Mn2Fe2Co(11-20) slab (R3m), 4.8 Å slab
functional: HSE06
remark: doubtful
E_vac − E_F: 3.86 eV

digallium pentatelluride (C2/m)
functional: LDA
atomic volume: 29.3 Å³/atom

Ta3PbS6 (P63/mcm), Nb substituting for Ta (site 1 of 2), 1 in 12
functional: r2SCAN
a-axis length: 5.809 angstrom
c-axis lattice parameter: 14.94 angstrom
mean distance between the dopant and its 6 nearest neighbours: 2.505 angstrom
volumetric strain based on volume per atom: 0.027 %

Sr2Pd4P3Sb (P-4m2), Cd substituting for Sb, 1 in 4
functional: r2SCAN+SOC
energy of substitution: 0.24 eV

Be4CdTe5 (I-4m2)
functional: PBEsol
elastic-constant Debye temperature T_D: 276.5 K

Ta2NbRu2Cu, thin film exposing the (110) face, ≈8 Å thick, Ru → Ni substitution at the outermost Ru sites
functional: r2SCAN
electronic DOS in a window of about ±0.2 eV centered on the Fermi energy: 0.739 states/eV per atom

Nb5Te4 (I4/m), Pb replacing Nb (12-fold site), substitution level 1/15
functional: r2SCAN
electronic DOS in a window of about ±0.4 eV centered on the Fermi energy: 0.536 states/eV per atom

Tl2WCl4Br2 (C2/m)
functional: r2SCAN
atomic volume: 28.0 Å³/atom

TaMoSi(010) slab (Ima2), 9.0 Å slab
functional: vdW-DF-cx
E_vac − E_F: 3.72 eV

ordered In0.6Ga0.4P0.8Sb0.2(010) slab (Cm), 8.2 Å slab
functional: PBEsol
ionization energy: 5.15 eV

HfZrN (P3m1), (11-20) surface, 8.1 Å film
functional: HSE06
theoretical energy gap: 0.00 eV

CsICl6(11-20) slab (R-3m), 5.0 Å slab
functional: HSE06
theoretical energy gap: 3.05 eV

Pd6Ag2B (Fm-3m), neutral Ag vacancy, 36-atom cell, from the pure elements
functional: PBEsol
remark: doubtful
defect formation enthalpy ΔH_f: 1.76 eV

PtAu2Zn (P4mm), Al substituting for Zn, 1 in 8
functional: PET-OMat-S (machine-learned potential)
energy of substitution: -0.93 eV

ordered In0.5Ga0.25Al0.25Te (C2)
functional: r2SCAN
theoretical smallest direct gap: 0.901 eV

NiSiSe, thin film exposing the (100) face, film thickness ~8 Å
functional: MGGAC
ionization energy: 4.97 eV